DFT results

amorphous Si3N4 with 4.3 NH2 and 4.3 NH per nm², carrying the product of Mo(MeCp)(CO)2(NO) → Mo(MeCp)(CO)(NO)* + CO, H2 adsorbed, 1.16 nm² cell by rev-vdW-DF2//r2SCAN+rVV10 (remark: not checked against measurements; one patch of a glass that a learned potential made; the reference surface relaxed to a lower form; the slab has a lower form) → molecular ΔE_ads (negative for binding) -0.09 eV